hexagonal MnTe (manganese telluride) (space group P6_3/mmc) by PBEsol (remark: doubtful) -> DOS near EF (about ±0.2 eV) 0.354 states/eV per atom